According to TASK, an O vacancy near the interface of Si2N2O on Si(001) (4.0 Å into the amorphous Si2N2O from interface 1, at a site bonded to 2 Si) (remark: one site in one model; one charge is only metastable; the same calculation in HSE06 missed its lab check) has an ε(+2/+1) − E_VBM, Si of -0.06 eV, an ε(+2/0) − E_VBM, Si of -0.77 eV and an ε(+1/0) − E_VBM, Si of -1.49 eV.
According to r²SCAN, the B_Si–H complex near the Si(001)/SiO₂ interface (7.8 Å deep in Si, measured from interface 1) (remark: one site in one model; one charge is only metastable; the passivant doesn't stay bonded at the defect; the same calculation in HSE06 missed its lab check) has an ε(-1/-2) − E_VBM, Si of 1.32 eV.
At the r²SCAN level, interstitial Si near the interface of Si4O5N2 on Si(001) (1.6 Å into the Si from interface 1, bonded to 5 Si at charge +2, bonded to 4 Si at charge -1) (remark: one site in one model; one charge is only metastable; the defect moves or rebonds away from this site; the same calculation in HSE06 missed its lab check) shows an ε(0/-1) − E_VBM, Si of 1.13 eV.
At the HSE level, an N-vacancy center plus extra Cl in the near-interface region of the Si₃N₄/Si(001) structure (0.1 Å deep in Si, measured from interface 1) (remark: one site in one model; one charge is only metastable; includes a wider rearrangement of the stack; this method missed its lab check) shows an ε(-1/-2) − E_VBM, Si of 1.50 eV.